Calculated properties

At the r²SCAN level, PtCuAu3 [C2/c] shows an interband ε2 (0.5 eV) of 59, an interband ε2 (0.75 eV) of 27, an interband ε2 (1 eV) of 15, an interband ε2 (1.25 eV) of 17, an interband ε2 (1.5 eV) of 17 and an interband ε2 (2 eV) of 14.
According to r²SCAN, anti-CdI2-type dititanium monoxide has an interband ε2 (0.5 eV) of 19, an interband ε2 (0.75 eV) of 23, an interband ε2 (1 eV) of 27, an interband ε2 (1.25 eV) of 27, an interband ε2 (1.5 eV) of 24 and an interband ε2 (2 eV) of 19.
According to r²SCAN, Fe5V3 [Cmmm] has an interband ε2 (3 eV) of 25 and an interband ε2 (5 eV) of 8.1.
At the r²SCAN level, Hf4N5Sc [I4/m] shows an interband ε2 (3 eV) of 0.48 and an interband ε2 (5 eV) of 2.8.
At the r²SCAN level, Ge3LaNi5 [Cmcm] shows an interband ε2 (3 eV) of 9.7 and an interband ε2 (5 eV) of 7.8.
At the r²SCAN level, Ba3In4Ni4 [I-43m] shows an interband ε2 (3 eV) of 8.9 and an interband ε2 (5 eV) of 5.3.
At the r²SCAN level, Al2MgNi2 [P4/mbm] shows an interband ε2 (0.5 eV) of 43, an interband ε2 (0.75 eV) of 23, an interband ε2 (1 eV) of 34, an interband ε2 (1.25 eV) of 30, an interband ε2 (1.5 eV) of 20 and an interband ε2 (2 eV) of 23.
At the r²SCAN level, Ta2VW [Fm-3m] shows an interband ε2 (3 eV) of 18 and an interband ε2 (5 eV) of 17.
According to r²SCAN, Ag4Mg3Sc [P4/mmm] has an interband ε2 (0.5 eV) of 74, an interband ε2 (0.75 eV) of 55, an interband ε2 (1 eV) of 30, an interband ε2 (1.25 eV) of 17, an interband ε2 (1.5 eV) of 12 and an interband ε2 (2 eV) of 15.
According to r2SCAN+rVV10, Tl4As [P4/nbm] has an interband ε2 (3 eV) of 14 and an interband ε2 (5 eV) of 5.5.
At the r²SCAN level, Ga3Rh2Y3 [Cmcm] shows an interband ε2 (3 eV) of 10 and an interband ε2 (5 eV) of 6.6.
According to r²SCAN, AuPdV [I4mm] has an interband ε2 (3 eV) of 17 and an interband ε2 (5 eV) of 6.3.